Calculated properties

HISS gives yttrium-site tantalum (Ta_{Y}) (site 2 of 3) in monoclinic O₃Y₂ (1 in 18) a calculated widest band gap in the vicinity of the Fermi level of 4.710 eV, a calculated ε(lowest unoccupied) − ε(highest occupied) of 1.321 eV, a total magnetization of the cell of 2 μ_B and a maximum spin magnetic moment on a single atom of 0.797 μ_B. Experimentally, undoped O3Y2 (Ia-3) has a band gap of 5.8 eV.